Compound	Space group	Functional	Remark	Density of states within about 0.2 eV of the Fermi level [states/eV per atom]
hexagonal Ti4InO2S	P-6m2, hexagonal	HSE06	doubtful: the average over energy may be far from the value at the Fermi level itself, and can even change the other way	0.545